BiCaSr₂O₆ [P2₁/c] by DFT (r2SCAN) -> Sr 4d projected DOS at the Fermi level (states/eV per Sr atom) 0.040, Ca 3d projected DOS at the Fermi level (states/eV per Ca atom) 0.033, Bi 6s projected DOS at the Fermi level (states/eV per Bi atom) 0.001, Bi 6p projected DOS at the Fermi level (states/eV per Bi atom) 0.005, O 2p projected DOS at the Fermi level (states/eV per O atom) 0.76
In₆Rh₅Ni [P2/m] by DFT (r2SCAN) -> Ni 3d projected DOS at the Fermi level (states/eV per Ni atom) 0.54, Rh 4d projected DOS at the Fermi level (states/eV per Rh atom) 0.43, In 5s projected DOS at the Fermi level (states/eV per In atom) 0.020, In 5p projected DOS at the Fermi level (states/eV per In atom) 0.19